First-principles data

| Compound | Space group | System | Theory | Remark | Result |
|---|---|---|---|---|---|
| the gas-phase oxidative addition Ru(CH2CHCHCH2)(CO)2 + SiH2Cl2 → RuH(CH2CHCHCH2)(SiHCl2)(CO)2 | - | - | transition-state theory with Eckart tunneling on r2SCAN-D4//ωB97X-D3(BJ) | the same calculation in ωB97M-V missed its lab check on rates; a far lower saddle may exist; may be far slower at low pressure | log10 of the bimolecular rate constant in cm³/(molecule·s) at 100 °C (high-pressure limit) -19.3; log10 of the bimolecular rate constant in cm³/(molecule·s) at 200 °C (high-pressure limit) -18.4; log10 of the bimolecular rate constant in cm³/(molecule·s) at 300 °C (high-pressure limit) -17.8; log10 of the bimolecular rate constant in cm³/(molecule·s) at 400 °C (high-pressure limit) -17.3 |
| Mg- and Nb-codoped o-ZrO₂ (Pca2₁), Mg at 3.12% and Nb at 6.25% of the cation sublattice | - | zero stress, single Zr₂₉Nb₂MgO₆₄ SQS, single domain, axis 1 ∥ long axis, axis 3 ∥ P (fluorite reference) | r2SCAN+rVV10 | not checked against measurements | piezoelectric strain coefficient d33 -2.7 pm/V; piezoelectric strain coefficient d31 -3.6 pm/V; piezoelectric strain coefficient d32 -3.2 pm/V; piezoelectric strain coefficient d15 -3.4 pm/V; piezoelectric strain coefficient d24 9.0 pm/V; film piezoelectric modulus d33,f under substrate clamping, along c -4.65 pm/V |
| elementary step CH₃N* + * → CH₂N* + H* on Ni(111) | - | - | r2SCAN+rVV10//rev-vdW-DF2 | not checked against measurements | energy change of the surface reaction, each species adsorbed on its own -0.01 eV |
| cubic Si (silicon) | Fd3̄m, #227 | Al on an interstitial site at the 90° Lomer dislocation, Burgers vector 1/2⟨110⟩, line along ⟨110⟩, glide plane (001), core structure: 5/7 ring, one defect per 15.4 Å of line | HSE06 on r2SCAN geometries | not checked against measurements; the crystal between the cell's cores is strongly sheared | thermodynamically stable defect charge state at the core, midgap Fermi level -1 e; stable q (bulk site, EF − EV = Eg/2) 1 e; ε(+1/-1) − E_VBM,bulk at the core 0.48 eV; ε(+2/+1) − E_VBM in the bulk 0.22 eV |
| N/α-MoO₃(010) (bare surface) | - | coverage 0.77 per nm², reacted: NO (with O from the surface, on Mo) | RPBE-D3//r2SCAN+rVV10 | not checked against measurements; other products may be lower | reactive adsorption energy from the gas (negative if exothermic) -3.00 eV |
| reaction AlCpCl2* → AlCpCl* + Cl* on Al/Ni-terminated NiAl(110) | - | - | r2SCAN+rVV10//rev-vdW-DF2 | this method puts whole depositions too far uphill | energy change of the surface reaction, each species adsorbed on its own 0.12 eV |
| amorphous InGaZnO4 | - | Ga atom (bonded to 4 O; 3.92 Å from the defect) at an O vacancy (charge +2; the missing O was bonded to 2 In and 1 Zn; nearest metals In at 2.2 Å, Ga at 2.4 Å, Zn at 2.7 Å, Ga at 3.0 Å and In at 3.0 Å) | DFT (r2SCAN) | such values missed their lab check; a learned potential made the glass; the sign means little, as η is near 1 | gallium-71 quadrupolar coupling C_Q -8.9 MHz; EFG asymmetry parameter η 0.98 |
| gas-phase oxidative addition of HCl to Rh(Me-amd)(CO)₂ to give RhH(Me-amd)Cl(CO)₂ | - | Me-amd: N,N'-dimethylacetamidinate | PW6B95-D3(BJ)//ωB97X-D3(BJ) | the same calculation in ωB97M-V missed its lab check on activation energies | enthalpy of activation at 298 K (singlet pathway, from separated reactants) 69.7 kJ mol⁻¹ |